Simulation summary

r2SCAN meta-GGA gives CsYS<sub>2</sub>O<sub>8</sub> in P-3m1, trigonal (in the CsScS<sub>2</sub>O<sub>8</sub> lattice) a lowest ω<sub>opt</sub>(Γ) (< 0 if imaginary) of -115.7 cm^-1, an average high-frequency dielectric constant of 2.406, a directionally averaged long-wavelength refractive index of 1.551 and a double refraction (n<sub>e</sub> − n<sub>o</sub>) of 0.004.

PET-MAD-S 1.6 (machine-learned potential) gives LiRhF4 in Cmmm a lowest ω<sub>opt</sub>(Γ) (< 0 if imaginary) of 17.99 cm^-1.

r2SCAN meta-GGA predicts that CrAg3Te4 in P-43m has a lowest ω<sub>opt</sub>(Γ) (< 0 if imaginary) of 26.68 cm^-1.

r²SCAN+D3(BJ) gives LiBiOSe in P4/nmm, tetragonal (biaxially strained by -0.75% in the (001) plane) a lowest ω<sub>opt</sub>(Γ) (< 0 if imaginary) of 46.95 cm^-1, an average high-frequency dielectric constant of 7.717 and a directionally averaged long-wavelength refractive index of 2.778.

r²SCAN+D3(BJ) gives Cs2LiAuF6 in I4/mmm (+4.5% shear strain between [110] and [001]) a lowest ω<sub>opt</sub>(Γ) (< 0 if imaginary) of 61.63 cm^-1, an average high-frequency dielectric constant of 2.617 and a directionally averaged long-wavelength refractive index of 1.618.

r²SCAN+D3(BJ) predicts that YHBrI in P6<sub>3</sub>mc, hexagonal (1 GPa) has a lowest ω<sub>opt</sub>(Γ) (< 0 if imaginary) of 21.39 cm^-1.

r2SCAN meta-GGA predicts that LaIrAs<sub>2</sub> in R-3m, rhombohedral has a lowest ω<sub>opt</sub>(Γ) (< 0 if imaginary) of 96.21 cm^-1.

DFT (PBEsol) gives Mg<sub>2</sub>Zn<sub>3</sub>Se<sub>5</sub> in I4/mmm, tetragonal a lowest ω<sub>opt</sub>(Γ) (< 0 if imaginary) of 35.42 cm^-1.

r²SCAN+D3(BJ) predicts that As2OSeS in P1 has a lowest ω<sub>opt</sub>(Γ) (< 0 if imaginary) of 44.84 cm^-1.

CHGNet 0.3.0+D3(BJ) (machine-learned potential) gives Sr<sub>2</sub>CoZnO<sub>2</sub>Se<sub>2</sub> in P3m1, trigonal (under uniaxial strain of -1.5% in the [11-20] direction) (remark: not the ground state) a lowest ω<sub>opt</sub>(Γ) (< 0 if imaginary) of 50.93 cm^-1.

PET-OMat-S+D3(BJ) (machine-learned potential) predicts that SBr in Aea2 (remark: doubtful: it relaxed to a cell whose proportions differ from the given one's by over 8%) has a lowest ω<sub>opt</sub>(Γ) (< 0 if imaginary) of 31.76 cm^-1.

r2SCAN meta-GGA gives zinc-blende InSb in F-43m (-2% uniaxial strain along [110]) a lowest ω<sub>opt</sub>(Γ) (< 0 if imaginary) of 174.5 cm^-1, an average lattice thermal conductivity at 300 K of 16.22 W m⁻¹ K⁻¹ and an orientation-averaged phonon thermal conductivity at 300 K for isotopically pure material of 16.33 W m⁻¹ K⁻¹. In experiments on InSb (F-43m), the thermal conductivity is 0.16 W/(cm K) (300 K, lattice part, n-type).

DFT (PBEsol) predicts that Ti2PtNiGe2 in R3m (-1% uniaxial strain along [0001]) has a lowest ω<sub>opt</sub>(Γ) (< 0 if imaginary) of 108.6 cm^-1.

DFT (PBEsol) predicts that Ti2TaMo3 in Cmmm (+1% uniaxial strain along [100]) has a lowest ω<sub>opt</sub>(Γ) (< 0 if imaginary) of 121.8 cm^-1.

HSE12 predicts that L12 TiIr3 in Pm-3m (at 2 GPa) has a lowest ω<sub>opt</sub>(Γ) (< 0 if imaginary) of 139.1 cm^-1.

SevenNet-0 (machine-learned potential) predicts that K2ScBO4 in I-4 has a lowest ω<sub>opt</sub>(Γ) (< 0 if imaginary) of 47.58 cm^-1.

r2SCAN meta-GGA predicts that Na<sub>2</sub>LiSbSe<sub>4</sub> in I-4, tetragonal (in the Na<sub>2</sub>LiPSe<sub>4</sub> lattice) has a lowest ω<sub>opt</sub>(Γ) (< 0 if imaginary) of 19.95 cm^-1, an average high-frequency dielectric constant of 5.475 and a directionally averaged long-wavelength refractive index of 2.340.

r2SCAN meta-GGA predicts that Ta<sub>4</sub>W in R-3m, rhombohedral (under uniaxial strain of -1.5% in the [11-20] direction) has a lowest ω<sub>opt</sub>(Γ) (< 0 if imaginary) of 128.7 cm^-1.

r2SCAN meta-GGA gives GaNbO<sub>4</sub> in I-4, tetragonal a lowest ω<sub>opt</sub>(Γ) (< 0 if imaginary) of 14.05 cm^-1.

r2SCAN meta-GGA predicts that SrThI<sub>6</sub> in R-3, rhombohedral has a lowest ω<sub>opt</sub>(Γ) (< 0 if imaginary) of 29.78 cm^-1.

r2SCAN meta-GGA gives NbW<sub>2</sub>Mo<sub>9</sub> in Immm, orthorhombic (biaxially strained by +0.75% in the (010) plane) a lowest ω<sub>opt</sub>(Γ) (< 0 if imaginary) of 137.3 cm^-1.

r2SCAN meta-GGA predicts that ScZrN<sub>2</sub> in P4/mmm, tetragonal (-1.5% strain along [110], no Poisson relaxation) has a lowest ω<sub>opt</sub>(Γ) (< 0 if imaginary) of 243.6 cm^-1.

DFT (PBEsol) predicts that Cr<sub>3</sub>Cu<sub>2</sub> in I4/mmm, tetragonal (4 GPa) (remark: doubtful) has a lowest ω<sub>opt</sub>(Γ) (< 0 if imaginary) of 161.2 cm^-1.

MACE-MPA-0 (machine-learned potential) gives TiIrRhIn in I-4m2 a lowest ω<sub>opt</sub>(Γ) (< 0 if imaginary) of 115.6 cm^-1.